Simulation summary

Task: estimate the PBE result for hexagonal Sb2Te in P-3m1 (remark: doubtful).
Answer: density of states within about 0.2 eV of the Fermi level 0.088 states/eV per atom

Task: estimate the PBEsol result for GePdPtSi in #26.
Answer: density of states within about 0.2 eV of the Fermi level 0.262 states/eV per atom

Task: estimate the PBE result for MoN₂Nb in #156 (strained +0.75% in shear between [11̄00] and [0001]).
Answer: density of states within about 0.2 eV of the Fermi level 0.336 states/eV per atom, energy relative to the unstrained cell 0.416 meV/atom and shear stress 1.688 GPa

Q: What does PBEsol give for Al₃Cu₂ in #164 (-0.8% equibiaxial strain in (0001))?
A: The density of states within about 0.2 eV of the Fermi level is 0.243 states/eV per atom, the energy relative to the unstrained cell is 1.600 meV/atom and the mean in-plane stress, positive in tension is -2.217 GPa.

Task: estimate the PBE+D2 result for PdSeTe in #156.
Answer: density of states within about 0.2 eV of the Fermi level 0.462 states/eV per atom

Task: estimate the r2SCAN result for As₂Nb₃P₂Ta in #25 (ε_biax = -3.6% in the (001) plane, all other strains zero) (remark: doubtful).
Answer: density of states within about 0.2 eV of the Fermi level 0.108 states/eV per atom

Task: estimate the LDA result for CaPd₂Si₂ in #139 (under 6 GPa pressure).
Answer: density of states within about 0.2 eV of the Fermi level 0.528 states/eV per atom

Task: estimate the PBE+D3(BJ) result for Pt₃Se₄Te₂ in #164 (ε_biax = +1.5% in the (0001) plane, all other strains zero) (remark: doubtful: the k-mesh, or the interpolation on it, may be too coarse).
Answer: density of states within about 0.2 eV of the Fermi level 0.302 states/eV per atom

Q: What does PBE give for CoCu in #187 (+0.8% equibiaxial strain in (101̄0))?
A: The density of states within about 0.2 eV of the Fermi level is 0.973 states/eV per atom, the mean Fermi velocity is 3.304 10⁵ m/s, the spin polarisation near the Fermi level is -65.53 %, the largest spin moment on one atom is 1.621 μB, the energy relative to the unstrained cell is 1.146 meV/atom and the mean in-plane stress, positive in tension is 2.196 GPa.

Q: What does PBE give for Hf2MoN3 in P-3m1?
A: The density of states within about 0.2 eV of the Fermi level is 0.472 states/eV per atom.

Q: What does r2SCAN+D4 give for CuI₂ in #137?
A: The density of states within about 0.2 eV of the Fermi level is 0.986 states/eV per atom.

Q: What does MS2 give for CMo₃N₃Ti in #156?
A: The density of states within about 0.2 eV of the Fermi level is 0.311 states/eV per atom.

Q: What does PBE give for In₂P₂Pb in #63 (constrained to the Au₂PbP₂ lattice) (remark: doubtful)?
A: The density of states within about 0.2 eV of the Fermi level is 0.384 states/eV per atom.

Task: estimate the PBE result for In3Ag5 in Pm.
Answer: density of states within about 0.2 eV of the Fermi level 0.287 states/eV per atom

Q: What does r2SCAN+rVV10 give for Bi₂HgSi in #156 (constrained to the CdSiBi₂ lattice)?
A: The density of states within about 0.2 eV of the Fermi level is 0.476 states/eV per atom and the mean Fermi velocity is 4.792 10⁵ m/s.

Q: What does PBEsol give for BaTaO3 in Pm-3m (-3% biaxial strain in the (001) plane)?
A: The density of states within about 0.2 eV of the Fermi level is 0.217 states/eV per atom, the energy relative to the unstrained cell is 37.21 meV/atom and the mean in-plane stress, positive in tension is -15.36 GPa.

Task: estimate the LDA result for CoPtSi₂ in #26 (ε_[100] = -2.4%, uniaxial).
Answer: density of states within about 0.2 eV of the Fermi level 0.261 states/eV per atom, energy relative to the unstrained cell 3.087 meV/atom and uniaxial stress, positive in tension -2.920 GPa

Task: estimate the PBEsol result for GeP₂Si in #8 (+4.5% equibiaxial strain in (010)).
Answer: density of states within about 0.2 eV of the Fermi level 0.215 states/eV per atom, mean Fermi velocity 11.88 10⁵ m/s, energy relative to the unstrained cell 40.71 meV/atom and mean in-plane stress, positive in tension 8.026 GPa

Task: estimate the PBEsol result for RuRhCo2 in Cm (-1% biaxial strain in the (010) plane).
Answer: density of states within about 0.2 eV of the Fermi level 1.284 states/eV per atom, mean Fermi velocity 2.732 10⁵ m/s, spin polarisation near the Fermi level 2.17 % and largest spin moment on one atom 1.377 μB

Q: What does PBEsol give for AlCo₄Fe₂In in #166 (remark: doubtful)?
A: The density of states within about 0.2 eV of the Fermi level is 0.293 states/eV per atom and the spin polarisation near the Fermi level is 46.40 %.

Q: What does r2SCAN+rVV10 give for cubic NbO₃Sr?
A: The density of states within about 0.2 eV of the Fermi level is 0.244 states/eV per atom.

Q: What does PBE give for CN₂Zr₃ in #164 (-2% equibiaxial strain in (0001))?
A: The density of states within about 0.2 eV of the Fermi level is 0.287 states/eV per atom.

Task: estimate the revTPSS result for Hf5O4N in R-3m (on the lattice of Hf5C4N).
Answer: density of states within about 0.2 eV of the Fermi level 0.437 states/eV per atom

Task: estimate the rev-vdW-DF2 result for rock-salt AsSc in #225.
Answer: density of states within about 0.2 eV of the Fermi level 0.134 states/eV per atom

Q: What does LDA (VWN) give for HfPdSe₄ in #10?
A: The density of states within about 0.2 eV of the Fermi level is 0.288 states/eV per atom.

Task: estimate the PBE result for MgRuP2 in R3m (at 1 GPa).
Answer: density of states within about 0.2 eV of the Fermi level 0.862 states/eV per atom and mean Fermi velocity 3.395 10⁵ m/s

Task: estimate the revTPSS result for TiIr2NiSi4 in Pm (+3.38% shear strain between [100] and [010]).
Answer: density of states within about 0.2 eV of the Fermi level 0.555 states/eV per atom

Q: What does r2SCAN give for Ni₂P in #189?
A: The density of states within about 0.2 eV of the Fermi level is 0.559 states/eV per atom.

Task: estimate the PBEsol result for HfCrN2 in P3m1.
Answer: density of states within about 0.2 eV of the Fermi level 0.523 states/eV per atom, mean Fermi velocity 3.777 10⁵ m/s, spin polarisation near the Fermi level -11.53 % and largest spin moment on one atom 1.749 μB

Task: estimate the PBEsol result for Al₆FeMo in #12 (ε_biax = +2.4% in the (100) plane, all other strains zero).
Answer: density of states within about 0.2 eV of the Fermi level 0.556 states/eV per atom, energy relative to the unstrained cell 16.18 meV/atom and mean in-plane stress, positive in tension 7.337 GPa

Q: What does PBE give for Ag₂NiSn in #225?
A: The density of states within about 0.2 eV of the Fermi level is 0.492 states/eV per atom and the mean Fermi velocity is 6.626 10⁵ m/s.

Q: What does PBEsol give for CaHfIrO₆Sr in #82?
A: The density of states within about 0.2 eV of the Fermi level is 0.441 states/eV per atom, the spin polarisation near the Fermi level is -47.88 % and the largest spin moment on one atom is 0.528 μB.